First-principles data

the reaction MoO(acac)2(OH)* → MoO(acac)2* + OH* on Mo(110), acac: acetylacetonate by harmonic transition-state theory on RPBE//rev-vdW-DF2 → log₁₀ of the forward rate constant kf (s⁻¹) at 200 °C 7.1, log₁₀ of the forward rate constant kf (s⁻¹) at 300 °C 8.2, log₁₀ of the forward rate constant kf (s⁻¹) at 400 °C 9.0, base-10 logarithm of the per-site reverse rate constant in s⁻¹ at 300 °C and unit coverages 2.8
elementary step CHCHCC(C)O* + O* → CCHCC(C)O* + OH* on Ir(211) by harmonic transition-state theory on RPBE//rev-vdW-DF2 → log10 of the forward rate constant in s⁻¹ at 200 °C, per site at unit coverages -10.8, log10 of the forward rate constant in s⁻¹ at 300 °C, per site at unit coverages -6.7, log10 of the forward rate constant in s⁻¹ at 400 °C, per site at unit coverages -3.8, base-10 logarithm of the per-site reverse rate constant in s⁻¹ at 300 °C and unit coverages -2.8
Zn(C2H5)2F* → Zn(C2H5)2* + F* on Ru(0001) by harmonic transition-state theory on rev-vdW-DF2 (remark: this method missed its lab check on barriers; only an estimate, as no saddle converged; a reactant or product has no intact minimum; further bonds break past the saddle) → log₁₀ of the forward rate constant kf (s⁻¹) at 200 °C 11.6, log₁₀ of the forward rate constant kf (s⁻¹) at 300 °C 12.0, log₁₀ of the forward rate constant kf (s⁻¹) at 400 °C 12.3
the reaction SiBr* → Br* + Si* on Si/Ti-terminated C54-TiSi2(131) (axes a < b < c) by harmonic transition-state theory on RPBE//rev-vdW-DF2 → log₁₀ of the forward rate constant kf (s⁻¹) at 200 °C 11.4, log₁₀ of the forward rate constant kf (s⁻¹) at 300 °C 11.6, log₁₀ of the forward rate constant kf (s⁻¹) at 400 °C 11.8, base-10 logarithm of the per-site reverse rate constant in s⁻¹ at 300 °C and unit coverages -1.3
dissociation step *CCHNC → *CHC + *CN on the (100) facet of CoSi terminated by both Co and Si by harmonic transition-state theory on RPBE//rev-vdW-DF2 → log₁₀ of the forward rate constant kf (s⁻¹) at 200 °C 4.4, log₁₀ of the forward rate constant kf (s⁻¹) at 300 °C 6.1, log₁₀ of the forward rate constant kf (s⁻¹) at 400 °C 7.2, base-10 logarithm of the per-site reverse rate constant in s⁻¹ at 300 °C and unit coverages 5.7
CHNH* → HCN* + H* on the Mo/Si-terminated (110) surface of tetragonal MoSi2 by harmonic transition-state theory on rev-vdW-DF2 (remark: this method missed its lab check on barriers) → log₁₀ of the forward rate constant kf (s⁻¹) at 200 °C 0.8, log₁₀ of the forward rate constant kf (s⁻¹) at 300 °C 3.0, log₁₀ of the forward rate constant kf (s⁻¹) at 400 °C 4.6, base-10 logarithm of the per-site reverse rate constant in s⁻¹ at 300 °C and unit coverages 4.0
the reaction SiN(C(CH3)(NCH3))(CH3)* → Me-amd* + Si* on Rh(111), Me-amd: N,N'-dimethylacetamidinate by harmonic transition-state theory on RPBE//rev-vdW-DF2 → log₁₀ of the forward rate constant kf (s⁻¹) at 200 °C 5.3, log₁₀ of the forward rate constant kf (s⁻¹) at 300 °C 6.6, log₁₀ of the forward rate constant kf (s⁻¹) at 400 °C 7.5, base-10 logarithm of the per-site reverse rate constant in s⁻¹ at 300 °C and unit coverages 8.1
the reaction CH3N(CH)CHCN(CH3)CH3* → CH3N(CH)CHCN(CH2)CH3* + H* on Co(0001) by harmonic transition-state theory on r²SCAN+rVV10//rev-vdW-DF2 (remark: the same calculation in rev-vdW-DF2 missed its lab check on barriers; its magnetic state may differ from rev-vdW-DF2's) → log₁₀ of the forward rate constant kf (s⁻¹) at 200 °C 4.4, log₁₀ of the forward rate constant kf (s⁻¹) at 300 °C 5.9, log₁₀ of the forward rate constant kf (s⁻¹) at 400 °C 6.9, base-10 logarithm of the per-site reverse rate constant in s⁻¹ at 300 °C and unit coverages 3.7